Compound  Case  Theory  Remark  Result
amorphous Si₃N₄ surface with 4.3 NH₂ and 4.3 NH groups per nm²  C atom (in a molecule with no bond to the surface; bonded to 3 H and N; one of 2 alike) of intact adsorbed SiMe3(NMe2), coverage 0.86 per nm²  r2SCAN+rVV10  one small patch, and a learned potential made the glass; the surface is metastable, as it has a lower form  shortest C-H bond distance 1.09 Å; distance from C to its farthest bonded H neighbor 1.10 Å; bond length d(C-N) 1.46 Å; height above the topmost non-hydrogen atom of the adsorbate-free surface 1.2 Å
non-crystalline In–Ga–Zn oxide with [In]:[Ga]:[Zn] = 5:1:6  O atom (bonded to 2 In and 2 Zn; 2.97 Å from the defect) at an O vacancy holding one H (charge -1; as H on metal; the missing O was bonded to 4 Zn; nearest metals Zn at 1.8 Å, Zn at 1.9 Å, Zn at 2.1 Å, Zn at 2.1 Å and Ga at 3.5 Å)  LAK on r2SCAN geometries  such values missed their lab check; a learned potential made the glass; it may ionize in a larger cell; metals trap two of the electrons, and in HSE06 such forms are almost never as stable as charge +1  electric quadrupole coupling constant C_Q of the O-17 nucleus -1.45 MHz
gaseous CH2SH  name: sulfanylmethyl radical  binary-encounter-Bethe (BEB) theory on G0W0 levels//ωB97X-D3(BJ)  not checked against measurements  total electron-impact ionization cross section Q_ion(50 eV) 7.03 Å²; total electron-impact ionization cross section Q_ion(70 eV) 7.20 Å²; total electron-impact ionization cross section Q_ion(100 eV) 6.80 Å²; total electron-impact ionization cross section Q_ion(200 eV) 5.16 Å²; total electron-impact ionization cross section Q_ion(500 eV) 2.92 Å²; total electron-impact ionization cross section Q_ion(1000 eV) 1.74 Å²
loss of one O atom from adsorbed MoOCl₃ to the Mo(110) surface, leaving MoCl₃* and O*, at a CH₃ precoverage of 7.1 per nm²  1.12 nm² cell  harmonic transition-state theory on optB88-vdW//rev-vdW-DF2  the same calculation in rev-vdW-DF2 missed its lab check on clean surfaces' barriers; the saddle has no imaginary mode on a rigid slab; the layer rearranges into a higher form than its reference, and a lower one may exist; may be too fast, as any rise to the separated fragments isn't counted; further bonds break past the saddle  log₁₀ of the reaction probability per gas-surface collision at 300 °C, without blocking by the layer 0.0